Formula	Case	Method	Remark	Result
rutile (TiO2)	Y at the Ti position, charge -1, atom: Ti with 6 O at 1.89 to 2.00 Å, 3.0 Å from the defect	PBEsol ΔSCF on r2SCAN geometries	such values missed their lab check, which had only other elements	change in titanium 2p binding energy from its perfect-crystal value -0.24 eV
monoclinic HfO2(010) sandwiched between TiN(001) electrodes with an excess of 3.7 O atoms/nm²	Ti atom (bonded to 6 N at 1.87 to 2.42 Å and 1 O at 2.10 Å; bonded to the added N; 0.3 Å outside the electrode's outer plane) at interstitial N (1.7 Å into the monoclinic HfO2(010) from the electrode's outer plane) in a stack	LAK ΔSCF on r2SCAN geometries	atoms' shifts narrowly missed their lab check; one small model of the interface; includes a wider rearrangement of the stack	defect-induced shift in the Ti 2p binding energy of the same atom 0.12 eV
orthorhombic Hf0.5Zr0.5O2 capacitor with TiN(111) electrodes and an excess of 5.6 oxygen atoms per nm²	Ti atom (bonded to 3 N at 2.08 to 2.12 Å, 1 H at 2.14 Å and 3 O at 2.20 to 2.44 Å; bonded to the added H; in the electrode's outer plane that the polarization points away from) at interstitial H (2.2 Å into the orthorhombic Hf0.5Zr0.5O2 from the electrode's outer plane that the polarization points away from) in a stack	r2SCAN ΔSCF	atoms' shifts narrowly missed their lab check; one small model of the interface; the oxide has a head-to-head domain wall	defect-induced shift in the Ti 2p binding energy of the same atom 0.05 eV